Simulation summary

* Ru(0001) (clean surface), surface Ru atom (bonded to 9 Ru; level with the surface's top heavy atom; one of 16 alike): RPBE ΔSCF on r2SCAN+rVV10 geometries binding energy Eb of the ruthenium 3d5/2 level with respect to the Fermi energy after calibration to one experimental line 279.65 eV, Ru 3d5/2 core-level shift with respect to the substrate line -0.35 eV
* clean RuAl(110), surface Ru atom (bonded to 6 Al and 4 Ru, and to C and Ga of the adsorbate; 0.2 Å above the adsorbate-free surface's top heavy atom; one of 2 alike) beside intact adsorbed GaMe3, at a coverage of 1.00/nm²: RPBE ΔSCF on r2SCAN+rVV10 geometries (remark: its lab check passed, but had no case like this; its calibration, in a metal, may not carry over; at best metastable, as a reacted form is lower) binding energy Eb of the ruthenium 3d5/2 level with respect to the Fermi energy after calibration to one experimental line 278.82 eV